With GGA-PBEsol, we obtain for an As-on-Te substitution (As_Te) (site 1 of 4) in a sheet of Sb2STe2 (substituted fraction x = 1/8) (remark: doubtful) an E_vac − EF of 5.36 eV.

Calculations on a (010) slab of orthorhombic Cs2Sb (space group Pnma) (9.5-Å-thick slab) with r²SCAN yield an E_vac − EF of 1.65 eV.

Calculations on the (311) surface of Pd3In (space group Pm-3m) (4.8 Å film) with r²SCAN yield an E_vac − EF of 4.59 eV.

With HSE03, we obtain for the (010) surface of Fe2Co2Al7 (space group C2/m) (11.1 Å film) an E_vac − EF of 3.98 eV.

Calculations on a (010) thin film of Y3FeAg (around 8 Å in thickness, indices relative to the ordered structure's axes, outermost Ag exchanged for Zn) with GGA-PBEsol yield an E_vac − EF of 2.97 eV.

With r2SCAN+SOC, we obtain for a (100) slab of orthorhombic Zr2PtSi2Ge (space group Pmn21) (6.0-Å-thick slab) an E_vac − EF of 4.19 eV.

Calculations on a (10-10) thin film of Nb2RuAl3 (around 13 Å in thickness, indices relative to the ordered structure's axes, outermost Al exchanged for Si) with r²SCAN yield an E_vac − EF of 4.01 eV.

With GGA-PBEsol, we obtain for a (10-10) slab of hexagonal MgCu3Zn2 (space group P63/mmc) (7.2-Å-thick slab) an E_vac − EF of 4.49 eV.

Calculations on a (100) slab of tetragonal AuSn5P4 (space group I4/mmm) (7.8-Å-thick slab) with r²SCAN yield an E_vac − EF of 4.74 eV.

With DFT-LDA, we obtain for the (10-10) surface of TiCu2Al (space group P63/mmc) (10.6 Å film) an E_vac − EF of 4.12 eV.

With HSE, we obtain for a (0001) slab of hexagonal IrAl3 (space group P63/mmc) (3.9-Å-thick slab) an E_vac − EF of 3.17 eV.

With HSE, we obtain for a (110) slab of tetragonal Mg2Rh3In (space group P4/mmm) (4.4-Å-thick slab) an E_vac − EF of 4.05 eV.